Simulation summary

Compound  System  Theory  Remark  Result
OH-terminated amorphous SiO2 (4.1 OH nm⁻²)  reaction O-[C3H9Si]* + HfCp2Me2 → O-Hf(C5H5)2Me* + [C3H9Si]Me (HfCp2Me2 = bis(cyclopentadienyl)dimethylhafnium) at a full inhibitor layer of (dimethylamino)trimethylsilane (bound by SiMe3(NMe2) + H* → SiC3H9* + C2H7N; 2.8 per nm²), 1.45 nm² cell, gas at 10 Pa  transition-state theory on r²SCAN+rVV10  not checked against measurements; a higher saddle may lie on the way; from a constrained structure, not a true saddle; one patch of a glass that a learned potential made; the slab has a lower form; with estimated vibrations  log10 of the prefactor of the reaction from the adsorbed state in s⁻¹ at 250 °C 12.1; log k (base 10, k in s⁻¹) for the surface reaction from the adsorbed state at 250 °C -16.7
bare W(110)  reaction [C2H5O]* + Hf(MeCp)2Me(OMe) → Me* + [C2H5O]Hf(MeCp)2(OMe) (Hf(MeCp)2Me(OMe) = methoxo(methyl)bis(methylcyclopentadienyl)hafnium) at a full inhibitor layer of ethanol (bound by EtOH → C2H5O* + ½ H2; 6.7 per nm²), 1.48 nm² cell, gas at 10 Pa  transition-state theory on r²SCAN+rVV10  not checked against measurements; a higher saddle may lie on the way; an inhibitor lifts off the surface, over an unknown barrier; from a constrained structure, not a true saddle; includes a rearrangement of the surface; the top may be a constrained point on the way into the layer; with estimated vibrations  log10 of the prefactor of the reaction from the adsorbed state in s⁻¹ at 250 °C 9.7; log k (base 10, k in s⁻¹) for the surface reaction from the adsorbed state at 250 °C -18.3
clean ruthenium (0001) surface  reaction [C4H9S]* + MoO2Cl2 → Cl* + [C4H9S]MoO2Cl* at a full inhibitor layer of butanethiol (bound by BuSH → C4H9S* + ½ H2; 5.7 per nm²), less one molecule per cell,, 1.57 nm² cell, gas at 10 Pa  transition-state theory on r²SCAN+rVV10  not checked against measurements; from a constrained structure, not a true saddle; the adsorbed precursor is ionized, so this holds only at about one per cell; the top may be a constrained point on the way into the layer; with estimated vibrations  log10 of the prefactor of the reaction from the adsorbed state in s⁻¹ at 400 °C 12.2; log k (base 10, k in s⁻¹) for the surface reaction from the adsorbed state at 400 °C 5.5
OH-terminated amorphous Al2O3 (7.2 OH nm⁻²)  reaction O-H* + MoCl5 → O-MoCl4* + HCl at a full inhibitor layer of ethanethiol (bound by EtSH + OH* → C2H5S* + H2O; 4.5 per nm²), 1.11 nm² cell, gas at 10 Pa  transition-state theory on r²SCAN+rVV10  not checked against measurements; an unconfirmed saddle; one patch of a glass that a learned potential made; the slab has a lower form; with estimated vibrations  log10 of the prefactor of the reaction from the adsorbed state in s⁻¹ at 400 °C 13.2; log k (base 10, k in s⁻¹) for the surface reaction from the adsorbed state at 400 °C -2.6
OH-terminated amorphous HfO2 (6.7 OH nm⁻²)  reaction O-[C3H9Si]* + Hf(MeCp)2Me(OMe) → O-Hf(MeCp)2(OMe)* + [C3H9Si]Me (Hf(MeCp)2Me(OMe) = methoxo(methyl)bis(methylcyclopentadienyl)hafnium) at a full inhibitor layer of (dimethylamino)trimethylsilane (bound by SiMe3(NMe2) + H* → SiC3H9* + C2H7N; 2.5 per nm²), less one molecule per cell,, 1.19 nm² cell, gas at 10 Pa  transition-state theory on r²SCAN+rVV10  not checked against measurements; an unconfirmed saddle; one patch of a glass that a learned potential made; with estimated vibrations  log10 of the prefactor of the reaction from the adsorbed state in s⁻¹ at 250 °C 9.5; log k (base 10, k in s⁻¹) for the surface reaction from the adsorbed state at 250 °C -19.4
bare TiN(100) slab  reaction [C6H5N]H* + MoF6 → [C6H5N]MoF5* + HF at a full inhibitor layer of aniline (bound by aniline → C6H6N* + ½ H2; 4.5 per nm²), 1.78 nm² cell, gas at 10 Pa  transition-state theory on r²SCAN+rVV10  not checked against measurements; from a constrained structure, not a true saddle; the adsorbed precursor is ionized, so this holds only at about one per cell; the top may be a constrained point on the way into the layer; with estimated vibrations  log10 of the prefactor of the reaction from the adsorbed state in s⁻¹ at 400 °C 12.2; log k (base 10, k in s⁻¹) for the surface reaction from the adsorbed state at 400 °C -0.7
clean molybdenum (110) surface  reaction [C5H7O2]* + Ru(EtCp)2 → EtCp* + [C5H7O2]Ru(EtCp)* (Ru(EtCp)2 = bis(ethylcyclopentadienyl)ruthenium) at a full inhibitor layer of acetylacetone (enol) (bound by Hacac → C5H7O2* + ½ H2; 3.3 per nm²), 1.54 nm² cell, gas at 10 Pa  transition-state theory on r²SCAN+rVV10  not checked against measurements; from a constrained structure, not a true saddle; with estimated vibrations  log10 of the prefactor of the reaction from the adsorbed state in s⁻¹ at 250 °C 12.9; log k (base 10, k in s⁻¹) for the surface reaction from the adsorbed state at 250 °C -37.9
clean copper (111) surface  reaction Hf(NEtMe)4 → Hf(NEtMe)3* + NEtMe* (Hf(NEtMe)4 = tetrakis(ethylmethylamido)hafnium) at a full inhibitor layer of pyridine (bound by pyridine → C5H4N* + ½ H2; 4.7 per nm²), 1.48 nm² cell, gas at 10 Pa  transition-state theory on r²SCAN+rVV10  not checked against measurements; a surface atom is drawn up, over an unknown barrier; from a constrained structure, not a true saddle; with estimated vibrations  log10 of the prefactor of the reaction from the adsorbed state in s⁻¹ at 250 °C 10.9; log k (base 10, k in s⁻¹) for the surface reaction from the adsorbed state at 250 °C -25.0
OH-terminated amorphous Ta2O5 (4.7 OH nm⁻²)  reaction O-H* + MoO2Cl2 → O-MoOCl2(OH)* at a full inhibitor layer of aniline (bound by aniline + OH* → C6H6N* + H2O; 3.9 per nm²), less one molecule per cell,, 1.27 nm² cell, gas at 10 Pa  transition-state theory on r²SCAN+rVV10  not checked against measurements; an unconfirmed saddle; one patch of a glass that a learned potential made; the slab has a lower form; with estimated vibrations  log10 of the prefactor of the reaction from the adsorbed state in s⁻¹ at 400 °C 12.1; log k (base 10, k in s⁻¹) for the surface reaction from the adsorbed state at 400 °C 5.0
a-Si3N4 surface bearing 4.3 NH2 groups and 4.3 NH groups per nm²  reaction N-[C3H7Cl2Si]* + Ru(EtCp)2 → N-Ru(EtCp)* + [C3H7Cl2Si]EtCp (Ru(EtCp)2 = bis(ethylcyclopentadienyl)ruthenium) at a full inhibitor layer of trichloro(propyl)silane (bound by Si(nPr)Cl3 + H* → SiC3H7Cl2* + HCl; 2.6 per nm²), less one molecule per cell,, 1.16 nm² cell, gas at 10 Pa  transition-state theory on r²SCAN+rVV10  not checked against measurements; a spectator ligand has slipped on or left its metal; from a constrained structure, not a true saddle; its edge-sharing tetrahedra may be unusually reactive; one patch of a glass that a learned potential made; the slab has a lower form; with estimated vibrations  log10 of the prefactor of the reaction from the adsorbed state in s⁻¹ at 250 °C 12.9; log k (base 10, k in s⁻¹) for the surface reaction from the adsorbed state at 250 °C -22.7
a-MoO3 surface (4.1 OH nm⁻²) representing the native oxide of molybdenum  reaction MoCl5 → MoCl4* + Cl* at a full inhibitor layer of ethanol (bound by EtOH + OH* → C2H5O* + H2O; 3.4 per nm²), less one molecule per cell,, 1.46 nm² cell, gas at 10 Pa  transition-state theory on r²SCAN+rVV10  not checked against measurements; from a constrained structure, not a true saddle; one patch of a glass that a learned potential made; the top may be a constrained point on the way into the layer; with estimated vibrations  log10 of the prefactor of the reaction from the adsorbed state in s⁻¹ at 400 °C 13.2; log k (base 10, k in s⁻¹) for the surface reaction from the adsorbed state at 400 °C 5.5